Computed values

[HSE06] cubic P2Pb3S8 (space group P213, cubic): calculated energy band gap = 3.00 eV; vs measured: band gap 2.4 eV (cubic, indirect)
[HSE06] monoclinic AcCuSe2 (space group P21/c, monoclinic): calculated energy band gap = 1.77 eV
[HSEsol] monoclinic ordered ZrI1.25Br0.75 (space group Pm, monoclinic): calculated energy band gap = 0.65 eV
[G0W0 with spin-orbit coupling] double perovskite barium magnesium tungstate (space group Fm-3m, cubic): calculated energy band gap = 4.74 eV
[HSE06] monoclinic Cl2NbSSe (space group C2/m, monoclinic): calculated energy band gap = 2.00 eV
[r2SCAN] orthorhombic B4NiV4Zn (space group Pmm2, orthorhombic): calculated energy band gap = 0.00 eV
[HSE06+D3] PtTiSe4 (space group P2/m): calculated energy band gap = 0.25 eV
[HSE06] InOF (space group Fddd): calculated energy band gap = 3.13 eV